Calculated properties

Within PBEsol on HSE06 geometries, a pair made of a Ta atom occupying a Hf lattice site and interstitial N in monoclinic hafnium oxide (No. 14) (charge -3, spin 1/2, about C1 symmetry, nucleus: O with 3 Hf at 2.04 to 2.19 Å, part of the defect, 3.21 Å from the atom with the most spin) is found to have a ¹⁷O A_iso of -8.06 MHz, an axial component of the ¹⁷O hyperfine tensor, (A∥ − A_iso)/2 of -5.06 MHz, an oxygen-17 quadrupole coupling constant (QCC) of 1.88 MHz and a N↑ − N↓ in the atom's Voronoi cell of 0.042 electrons. Within hybrid DFT (HSE06), a pair made of a Li atom occupying a Ga lattice site and a Ti atom occupying a Ga lattice site in β-gallium oxide (No. 12) (charge +2, spin 3/2, on the Ga site with 4 O at a mean 1.84 Å and the Ga site with 6 O at a mean 2.00 Å, about Cs symmetry, nucleus: O with 1 Li at 1.93 Å and 2 Ga at 2.03 Å, with the most spin) (remark: the ground state is unsure) is found to have a ¹⁷O A_iso of -16.3 MHz, an axial component of the ¹⁷O hyperfine tensor, (A∥ − A_iso)/2 of -44.8 MHz, an oxygen-17 quadrupole coupling constant (QCC) of -14.9 MHz, an asymmetry of the EFG tensor of 0.17, a N↑ − N↓ in the atom's Voronoi cell of 0.932 electrons and a PAW-sphere s spin population of the atom of 0.013 electrons. A pair made of a Ti atom occupying a Hf lattice site and interstitial H in ordered Hf0.5Zr0.5O2 (No. 7) (polar orthorhombic phase, Hf and Zr in alternate (001) planes, charge 0, spin 1/2, about C1 symmetry, nucleus: O with 1 Ti at 2.08 Å, 2 Zr at 2.12 to 2.23 Å and 1 Hf at 2.22 Å, 2.08 Å from the atom with the most spin) was studied in hybrid DFT (HSE06), where its ¹⁷O A_iso equals 2.57 MHz, its axial component of the ¹⁷O hyperfine tensor, (A∥ − A_iso)/2 equals -1.60 MHz, its oxygen-17 quadrupole coupling constant (QCC) equals -1.38 MHz, its asymmetry of the EFG tensor equals 0.38, its N↑ − N↓ in the atom's Voronoi cell equals 0.007 electrons and its atomic p spin population ρ_p (PAW sphere) equals -0.003 electrons. Within hybrid DFT (HSE06), a pair made of interstitial H and interstitial H in zirconium silicate (ZrSiO4) (No. 141) (charge +1, spin 1/2, about C1 symmetry, nucleus: O with 1 Si at 1.61 Å and 2 Zr at 2.17 to 2.20 Å, 2.17 Å from the atom with the most spin) (remark: this charge is never the stable one) is found to have a ¹⁷O A_iso of 5.12 MHz, an axial component of the ¹⁷O hyperfine tensor, (A∥ − A_iso)/2 of -2.66 MHz, a N↑ − N↓ in the atom's Voronoi cell of 0.049 electrons, a PAW-sphere s spin population of the atom of -0.001 electrons and an atomic p spin population ρ_p (PAW sphere) of 0.005 electrons. Within hybrid DFT (HSE06), a Pt atom occupying a Zr lattice site in monoclinic zirconia (No. 14) (charge +2, spin 1, about C1 symmetry, nucleus: O with 1 Pt at 1.93 Å and 2 Zr at 2.12 to 2.20 Å, 2.66 Å from the atom with the most spin) (remark: a lower, rearranged state exists) is found to have a ¹⁷O A_iso of -4.58 MHz, an axial component of the ¹⁷O hyperfine tensor, (A∥ − A_iso)/2 of -9.25 MHz, an oxygen-17 quadrupole coupling constant (QCC) of -8.11 MHz, an asymmetry of the EFG tensor of 0.59, a N↑ − N↓ in the atom's Voronoi cell of 0.107 electrons and a PAW-sphere s spin population of the atom of 0.002 electrons. Within PBEsol on HSE06 geometries, a Ni atom occupying a Ti lattice site in antiferrodistortive strontium titanate (charge -1, spin 1/2, about C1 symmetry, nucleus: O with 1 Ni at 1.92 Å, 1 Ti at 1.92 Å and 4 Sr at 2.66 to 2.79 Å, 1.92 Å from the atom with the most spin) (remark: some of the distortion may be the host's own) is found to have a ¹⁷O A_iso of -12.1 MHz, an axial component of the ¹⁷O hyperfine tensor, (A∥ − A_iso)/2 of -1.27 MHz, an oxygen-17 quadrupole coupling constant (QCC) of -4.94 MHz and a N↑ − N↓ in the atom's Voronoi cell of 0.003 electrons. Within r2SCAN on HSE06 geometries, a pair made of a Si atom occupying an Al lattice site and a Zn atom occupying an Al lattice site in corundum (alumina) (charge -1, spin 1/2, about C1 symmetry, nucleus: O with 3 Al at 1.80 to 1.92 Å, 2.32 Å from the atom with the most spin) (remark: this charge is never the stable one; in a test radical the isotropic part was over 25% off the all-electron value) is found to have a ¹⁷O A_iso of -101 MHz and an axial component of the ¹⁷O hyperfine tensor, (A∥ − A_iso)/2 of -11.1 MHz. A Mn atom occupying a Ge lattice site in rutile germanium dioxide (charge -1, spin 2, about D2h symmetry, nucleus: O with 3 Ge at 1.86 to 1.93 Å, 3.45 Å from the atom with the most spin, mean of 4 alike) was studied in DD-PBE0 on HSE06 geometries, where its ¹⁷O A_iso equals -0.56 MHz, its axial component of the ¹⁷O hyperfine tensor, (A∥ − A_iso)/2 equals -0.26 MHz, its oxygen-17 quadrupole coupling constant (QCC) equals 7.93 MHz and its N↑ − N↓ in the atom's Voronoi cell equals 0.002 electrons. Within r2SCAN on HSE06 geometries, S on O's site next to interstitial F in alpha-quartz SiO2 (P3221) (charge 0, spin 1/2, about C1 symmetry, nucleus: O with 2 Si at 1.61 to 1.62 Å, 2.88 Å from the atom with the most spin) (remark: in a test radical the isotropic part was over 25% off the all-electron value) is found to have a ¹⁷O A_iso of -16.4 MHz and an axial component of the ¹⁷O hyperfine tensor, (A∥ − A_iso)/2 of -4.24 MHz. The Si vacancy in hafnon (hafnium silicate) (charge +2, spin 2, about Cs symmetry, nucleus: O with 2 Hf at 2.08 to 2.13 Å and 1 O at 2.20 Å, with the most spin) was studied in PBEsol on HSE06 geometries (remark: a lower, rearranged state exists; the state is in doubt), where its ¹⁷O A_iso equals -8.63 MHz, its axial component of the ¹⁷O hyperfine tensor, (A∥ − A_iso)/2 equals -26.8 MHz, its oxygen-17 quadrupole coupling constant (QCC) equals -11.9 MHz and its N↑ − N↓ in the atom's Voronoi cell equals 0.806 electrons. Within hybrid DFT (HSE06), Ga on In's site next to N on O's site in bixbyite In2O3 (Ia-3) (charge 0, spin 1/2, on the In site with 6 O at a mean 2.19 Å, about C1 symmetry, nucleus: O with 3 In at 2.10 to 2.20 Å and 1 Ga at 2.25 Å, 2.69 Å from the atom with the most spin) is found to have a ¹⁷O A_iso of -24.4 MHz, an axial component of the ¹⁷O hyperfine tensor, (A∥ − A_iso)/2 of -12.6 MHz, an oxygen-17 quadrupole coupling constant (QCC) of -2.52 MHz, an asymmetry of the EFG tensor of 0.85, a N↑ − N↓ in the atom's Voronoi cell of 0.070 electrons and a PAW-sphere s spin population of the atom of 0.003 electrons. A Rh atom occupying a Ti lattice site in rutile titanium dioxide (No. 136) (charge +2, spin 3/2, about C2 symmetry, nucleus: O with 1 Rh at 1.95 Å and 2 Ti at 1.96 to 1.99 Å, 1.95 Å from the atom with the most spin, mean of 2 alike) was studied in PBEsol on HSE06 geometries (remark: the ground state is unsure), where its ¹⁷O A_iso equals -1.16 MHz, its axial component of the ¹⁷O hyperfine tensor, (A∥ − A_iso)/2 equals 3.78 MHz, its oxygen-17 quadrupole coupling constant (QCC) equals -3.44 MHz and its N↑ − N↓ in the atom's Voronoi cell equals 0.137 electrons. Li on Mg's site next to N on O's site in MgO (Fm-3m) (charge +1, spin 1/2, about C1 symmetry, nucleus: O with 5 Mg at 2.02 to 2.07 Å and 1 Li at 2.30 Å, 2.73 Å from the atom with the most spin) was studied in DD-PBE0 on HSE06 geometries (remark: this charge is never the stable one), where its ¹⁷O A_iso equals -4.24 MHz, its axial component of the ¹⁷O hyperfine tensor, (A∥ − A_iso)/2 equals -4.08 MHz, its oxygen-17 quadrupole coupling constant (QCC) equals 1.10 MHz and its N↑ − N↓ in the atom's Voronoi cell equals 0.021 electrons. A pair made of a Hf atom occupying a La lattice site and the O vacancy in hexagonal lanthanum oxide (No. 164) (charge -2, spin 3/2, on the O site with 4 La at a mean 2.39 Å, about C3v symmetry, nucleus: O with 4 La at 2.35 to 2.42 Å, 2.39 Å from the atom with the most spin, mean of 6 alike) was studied in r2SCAN on HSE06 geometries (remark: the ground state is unsure; in a test radical the isotropic part was over 25% off the all-electron value), where its ¹⁷O A_iso equals -1.21 MHz and its axial component of the ¹⁷O hyperfine tensor, (A∥ − A_iso)/2 equals -0.72 MHz. Within DD-PBE0 on HSE06 geometries, a pair made of a Li atom occupying a Zn lattice site and the O vacancy in wurtzite zinc oxide (No. 186) (charge 0, spin 1/2, about Cs symmetry, nucleus: O with 4 Zn at 1.94 to 1.99 Å, 1.94 Å from the atom with the most spin, mean of 2 alike, the higher in isotropic coupling's size of 2 such) (remark: this charge is never the stable one) is found to have a ¹⁷O A_iso of -26.0 MHz, an axial component of the ¹⁷O hyperfine tensor, (A∥ − A_iso)/2 of -5.20 MHz, an oxygen-17 quadrupole coupling constant (QCC) of -0.73 MHz and a N↑ − N↓ in the atom's Voronoi cell of 0.035 electrons. Within DD-PBE0 on HSE06 geometries, a Fe atom occupying an Y lattice site in C-type yttrium oxide (charge -2, spin 3/2, on the Y site with 6 O at a mean 2.28 Å, about C1 symmetry, nucleus: O with 4 Y at 2.23 to 2.29 Å, 3.57 Å from the atom with the most spin) is found to have a ¹⁷O A_iso of 2.70 MHz, an axial component of the ¹⁷O hyperfine tensor, (A∥ − A_iso)/2 of 0.33 MHz, an oxygen-17 quadrupole coupling constant (QCC) of -0.76 MHz and a N↑ − N↓ in the atom's Voronoi cell of -0.027 electrons.